HSE06 hybrid DFT gives B20 PtAl in P213 (+1.6% biaxial strain in the (111) plane) a lowest optical phonon at the zone centre (negative if imaginary) of 89.38 cm⁻¹.